NaPoSe2 [I41/amd] by r²SCAN -> E_f -0.61 eV/atom
CsBr2 [C2/m] by AM05 -> E_f -1.31 eV/atom
La3Ni4Ga2 [C2/m] by SOGGA (remark: doubtful: it includes the strain energy of another functional's geometry) -> E_f -0.49 eV/atom
Pb6STe5 [C2/m] by PBEsol -> E_f -0.38 eV/atom
LaYLu2O6 [Pmn21] by MACE-MPA-0 (machine-learned potential) -> E_f -3.73 eV/atom
stannite Cu2HgSnSe4 [I-42m] by r²SCAN -> E_f -0.33 eV/atom
Sn2MnTe4 [C2/m] by HSE06 (remark: doubtful: it includes the strain energy of another functional's geometry) -> E_f -0.25 eV/atom
Au3Sn3Bi2Sb [P1] by r²SCAN -> E_f 0.02 eV/atom
HNiOCl [P63mc] by SOGGA (remark: doubtful: it includes the strain energy of another functional's geometry) -> E_f -0.76 eV/atom
Ru4TaNb3C6 [P1] by PBEsol -> E_f -0.17 eV/atom
IrCo2 [C2/m] by TM (remark: doubtful: it includes the strain energy of another functional's geometry) -> E_f 0.05 eV/atom
In4AlGa3S6Se2, 2D slab by PBEsol+D3 (remark: doubtful: it includes the strain energy of another functional's geometry) -> E_f -0.60 eV/atom
Ga3Al2As5 [C2/m] by PBEsol -> E_f -0.12 eV/atom
MgZn3S2Se2 [Pm] by PBEsol -> E_f -0.85 eV/atom
SnSi4Ge4C [Cm] by PBEsol -> E_f 0.20 eV/atom
Cd4SeSTe2 [Pm] by MS1 (remark: doubtful: it includes the strain energy of another functional's geometry) -> E_f -0.51 eV/atom
Li6LaCeBi4 [C2/m] by r²SCAN (remark: doubtful: it includes the strain energy of another functional's geometry) -> E_f -0.88 eV/atom
MgHgTe2 [Pmn21] by r²SCAN+rVV10+SOC (remark: doubtful: it includes the strain energy of another functional's geometry) -> E_f -0.59 eV/atom
ZrGa2Al [I-4m2] by MS-B86bl (remark: doubtful: it includes the strain energy of another functional's geometry) -> E_f -0.55 eV/atom
SrYCuSeTe2 [Cmcm] by PBEsol -> E_f -1.33 eV/atom
W3Mo2Ni [Amm2] by HSE06 (remark: doubtful: it includes the strain energy of another functional's geometry) -> E_f 0.20 eV/atom
SrNi4P2 [P42/mnm] by r²SCAN -> E_f -0.58 eV/atom
Co4Pt3Mn2 [C2/m] by PBEsol -> E_f -0.01 eV/atom
ScCuGa2 [Cmcm] by PET-OMAD-S (machine-learned potential) -> E_f -0.53 eV/atom